Within CCSD(T)//PBE0-D3(BJ), the gas-phase reaction HfCl3(NEt2) → HfHCl3 + EtN=CHMe (remark: not checked against measurements; the saddle lies below the separated products) is found to have an activation enthalpy at 298 K (one step) of 174.4 kJ/mol. Within transition-state theory on HSE06-D3(BJ)//r²SCAN+rVV10, the reaction N-H* + HfCp(NMe2)3 → N-Hf(C5H5)(NMe2)2* + HNMe2 (HfCp(NMe2)3 = (cyclopentadienyl)tris(dimethylamido)hafnium) at a full inhibitor layer of benzotriazole (bound by benzotriazole + NH2* → C6H4N3* + NH3; 3.4 per nm²), less one molecule per cell, on NH2/NH-terminated amorphous Si3N4 (4.3 NH2/nm², 4.3 NH/nm²) (1.16 nm² supercell, gas pressure 10 Pa) (remark: not checked against measurements; its edge-sharing tetrahedra may be unusually reactive; one patch of a glass that a learned potential made; the slab has a lower form; with estimated vibrations) is found to have a Arrhenius activation energy of the reaction from the adsorbed state (250 °C) of 1.68 eV, a log10 of the rate constant of the reaction from the adsorbed state in s⁻¹ (250 °C) of -7.2, a log10 of the reverse rate constant in s⁻¹ (250 °C) of 10.1 and a log10 of the reaction probability per collision (250 °C) of -17.7. AsH3 adsorbed on (110) face of silicon in which every outermost atom carries one hydrogen atom (slab cell with a surface area of 1.25 nm²) was studied in ωB97M-V//r²SCAN+rVV10 (remark: not checked against measurements), where its molecular adsorption energy (negative if bound) equals -0.19 eV. A copper interstitial in copper (space group No. 225) (Cu-Cu split interstitial at an Cu site, axis close to ⟨100⟩) was studied in PBEsol (remark: not checked against measurements), where its formation energy equals 3.45 eV. Within HISS, V_O + N near the interface of a-Al2O3 on a-InGa3Zn2O8 (0.7 angstroms inside the Al2O3 (amorphous) from interface 1) (remark: one site in one model; the same calculation in HSE06 missed its lab check) is found to have a transition level above valence band of amorphous InGa3Zn2O8 (0/-1) of 2.78 eV. A tantalum atom occupying an aluminum lattice site in scandium trialuminide (space group No. 221) was studied in r2SCAN, where its Bader charge of Ta equals -0.74 e, its magnetic moment of Ta equals 0.0 μB, its relaxation volume equals 7.1 Å³, its shortest Ta-Al distance equals 2.82 Å and its shortest Ta-Sc distance equals 2.95 Å. A vacancy of Zr in ZrSiO4 (space group I41/amd) (charge +1, spin 1/2, about C1 symmetry, nucleus: Zr with 8 O at 2.00 to 2.38 Å, 2.38 Å from the atom with the most spin) was studied in r²SCAN on HSE06 geometries (remark: the state is in doubt; the isotropic part lacks core polarization; in a test radical the isotropic part was over 25% off the all-electron value), where its axial ⁹¹Zr hyperfine coupling b (A∥ = a + 2b) equals 0.37 MHz. Within optB88-vdW//rev-vdW-DF2, the surface reaction AlH2F_ads → AlHF_ads + H_ads on IrAl(110), Al/Ir termination (remark: this method puts whole depositions too far uphill; a bond is so stretched that an adsorbate may be little more than its pieces) is found to have a reaction energy (each species adsorbed separately) of -0.26 eV. Within HSE06 ΔSCF on r²SCAN+rVV10 geometries, an O atom (in a molecule with no bond to the surface; bonded to C and Si; accepting an H bond from O; one of 4 alike) of intact adsorbed Si(OEt)4 on α-cristobalite SiO2(101) with 4.9 single silanols per nm² (coverage 0.61 per nm²) (remark: its lab check passed, but had no case like this) is found to have a core-level O 1s binding energy (from the vacuum level of the adsorbate-free surface, calibrated to one measured line) of 538.28 eV and a core-level O 1s binding-energy shift (relative to the substrate's own line) of 0.33 eV. O_i migration in gold (space group No. 225) (path: the lowest for long-range travel) was studied in r2SCAN, where its migration barrier equals 0.56 eV. Co substituting for Al at the Σ5 (310)[001] symmetric tilt grain boundary in CsCl-type RuAl (substituting for Al 3.2 Å from the boundary plane, one solute atom per 0.84 nm²) was studied in r2SCAN (remark: not checked against measurements), where its segregation energy from a substitutional site in bulk RuAl (negative if bound) equals 0.13 eV. An O atom (of a hydroxyl; neighbours Zn at 2.01 Å (which has 4 O), Zn at 2.02 Å (5 O), In at 2.17 Å (6 O); H at 1.002 Å; 1.0 Å from the defect) at an O vacancy holding two H (charge +2; as one H on metal and a hydroxyl; the missing O was bonded to 1 In, 1 Ga and 1 Zn; nearest metals Ga at 1.8 Å, In at 2.4 Å, Zn at 2.5 Å, Zn at 3.0 Å and Ga at 3.6 Å) in amorphous InGaZnO4 (a-InGaZnO4) was studied in r2SCAN (remark: not checked against measurements; a learned potential made the glass; without the cell's charged background, about 0.2 eV higher per unit of positive charge; with the core hole its sign may differ), where its initial-state O 1s binding-energy shift (relative to its element's mean in the defect-free film) equals 0.55 eV and its initial-state O 1s binding-energy shift (relative to the same atom without the defect) equals 1.01 eV. Within HSE06, La–Ga co-doped polar o-phase ZrO2 (Pca2_1) with La on 6.25% and Ga on 6.25% of cation sites, compensated by vacancies on 3.12% of O sites (0 GPa, Zr28La2Ga2O62 quasirandom supercell, single configuration) (remark: the polar phase is strongly distorted; linear only in small fields) is found to have a mean static permittivity (at fixed strain) of 31.4, a static permittivity along the long axis a (at fixed strain) of 21.1, a static permittivity along b (at fixed strain) of 29.4 and a static permittivity along the polar axis c (at fixed strain) of 43.6. the gas-phase reaction CoCl2(tmeda) + H2 → CoHCl(tmeda) + HCl (tmeda: tetramethylethylenediamine) was studied in r²SCAN-D4//PBE0-D3(BJ) (remark: not checked against measurements), where its reaction enthalpy at 298 K equals 169.4 kJ/mol. Hf on Cd's site in zinc-blende CdS (space group F-43m) was studied in r²SCAN with HSE06 band edges + a hydrogenic model with r²SCAN's band mass (remark: spin-orbit coupling matters here, and is left out; less sure for a partly filled d or f shell), where its transition level above valence band (+2/+1) equals 2.00 eV, its transition level below conduction band (+2/+1) equals 0.11 eV, its transition level above valence band (+1/0) equals 2.08 eV and its transition level below conduction band (+1/0) equals 0.03 eV. the B20 CoSi(001) / 7.8 Cl atoms per nm² / B20 CoSi(001) junction (listed from the bottom up, close-packed rows parallel) was studied in RPBE (remark: the same calculation in r2SCAN missed its lab check; an idealized interface; a small or negative work is unsure), where its work of separation (at the weakest cut) equals 0.04 J/m².